Computed values

r²SCAN+rVV10 run on low-cristobalite SiO2 (101) facet terminated by single silanols at 4.9/nm², N atom (in F4H3N2W; bonded to 2 H, N and W) of the adsorbed product of the step O-WF5* + N2H4 → O-WF4(NHNH2)* + HF (earlier: WF6 binds at O-H and loses F as HF), adsorbate coverage of 0.61 per nm² (remark: the product may have lower forms) finished: shortest N–H bond length = 1.01 angstrom, largest bond length d(N–H) = 1.02 angstrom, bond length d(N-N) = 1.39 angstrom, N-W bond distance = 2.17 angstrom, vertical distance above the highest heavy atom of the adsorbate-free surface = 1.8 angstrom
r²SCAN with a full core hole run on amorphous In-Ga-Zn oxide (In:Ga:Zn = 3:1:1), O atom (neighbours Ga at 1.98 Å (which has 4 O), In at 2.05 Å (4 O), In at 2.06 Å (5 O), Zn at 2.11 Å (4 O); 1.87 Å from the defect) at an O vacancy (charge +2; the missing O was bonded to 3 In and 1 Zn; nearest metals Zn at 2.1 Å, In at 2.3 Å, In at 2.4 Å, In at 2.6 Å and Ga at 3.8 Å), 1 eV broadening, energy scale calibrated to ZnO's measured peak (remark: not checked against measurements; a learned potential made the glass) finished: maximum cross-section σ_max of the 1st of 2 O K-edge absorption peaks = 1.07 Mb, σ_abs at O K-edge peak 2 of 2 = 0.86 Mb